First-principles data

Formula, Space group, System, Theory, Remark, Result
SiSn, Ama2, -, r2SCAN+rVV10, -, density of states within about 0.2 eV of the Fermi level 0.061 states/eV per atom
Na2CdSi, F-43m, -, GGA-PBEsol, doubtful, density of states within about 0.2 eV of the Fermi level 0.076 states/eV per atom
ZrCrCN (11-20), P3m1, 6.0 Å thick film, GGA-PBEsol, -, density of states within about 0.2 eV of the Fermi level 0.673 states/eV per atom; spin polarisation near the Fermi level 8.55 %; largest spin moment on one atom 0.506 μB
Ta2NbC3 (001), I4/mmm, 6.7 Å thick film, GGA-PBEsol, -, density of states within about 0.2 eV of the Fermi level 0.385 states/eV per atom
AlWMo, I4mm, "(100) surface, 4.8 Å film", GGA-PBEsol, -, density of states within about 0.2 eV of the Fermi level 1.002 states/eV per atom
TaNbC2 (10-10), R-3m, 3.7 Å thick film, vdW-DF-cx, -, density of states within about 0.2 eV of the Fermi level 0.487 states/eV per atom
AlB2-type ZrB2 (11-20), -, 7.8 Å thick film, GGA-PBE, "doubtful: the k-mesh, or the interpolation on it, may be too coarse", density of states within about 0.2 eV of the Fermi level 0.424 states/eV per atom
TiTaGe2Si2, C2, -, r²SCAN, -, density of states within about 0.2 eV of the Fermi level 0.269 states/eV per atom
fluorite-type NiSi2 (110), -, 3.8 Å thick film, GGA-PBE, -, density of states within about 0.2 eV of the Fermi level 0.311 states/eV per atom
PtBi2 (100), I4/mmm, 10.2 Å thick film, GGA-PBEsol, -, density of states within about 0.2 eV of the Fermi level 0.270 states/eV per atom
CeHfN2 (110), P4/mmm, 9.5 Å thick film, GGA-PBE, -, density of states within about 0.2 eV of the Fermi level 0.854 states/eV per atom
PdSn4 (110), Ccce, 8.4 Å thick film, WC, -, density of states within about 0.2 eV of the Fermi level 0.450 states/eV per atom
Ni3Sn3Bi (010), Cm, 4.1 Å thick film, r²SCAN, -, density of states within about 0.2 eV of the Fermi level 0.653 states/eV per atom
W2Mo3, C2/m, "(100) surface, 19.4 Å film", WC, -, density of states within about 0.2 eV of the Fermi level 0.676 states/eV per atom
PtNiSi2 (100), Pmn21, 3.5 Å thick film, GGA-PBE, -, density of states within about 0.2 eV of the Fermi level 0.722 states/eV per atom
MnNiZn2, P4/mmm, "(110) surface, 3.7 Å film", LDA, -, density of states within about 0.2 eV of the Fermi level 0.720 states/eV per atom; spin polarisation near the Fermi level -36.83 %; largest spin moment on one atom 3.001 μB
Si2CGe (11-20), R3m, 5.0 Å thick film, revPBE+D3(BJ), -, density of states within about 0.2 eV of the Fermi level 0.307 states/eV per atom
WIrO4, Cmmm, -, r²SCAN, -, density of states within about 0.2 eV of the Fermi level 0.231 states/eV per atom
AgCuAl3 (11-20), P3m1, 6.3 Å thick film, SCAN, doubtful, density of states within about 0.2 eV of the Fermi level 0.255 states/eV per atom
PtCu2Al2, -, "(001) thin film, ~13 Å thick ({110} of the parent tetragonal lattice), outermost Cu replaced by Ni", AM05, -, density of states within about 0.2 eV of the Fermi level 0.312 states/eV per atom
VSnS4, P2/m, "2D form, 1-layer-thick film", LDA, -, density of states within about 0.2 eV of the Fermi level 0.438 states/eV per atom; spin polarisation near the Fermi level 44.03 %; largest spin moment on one atom 0.788 μB
BeCo2Si (110), Fm-3m, 3.8 Å thick film, GGA-PBEsol, -, density of states within about 0.2 eV of the Fermi level 0.943 states/eV per atom
Ti2SiGe (100), C2/m, 4.3 Å thick film, LDA, -, density of states within about 0.2 eV of the Fermi level 0.580 states/eV per atom
Mg3Au, P63/mmc, -, GGA-PBE, -, density of states within about 0.2 eV of the Fermi level 0.299 states/eV per atom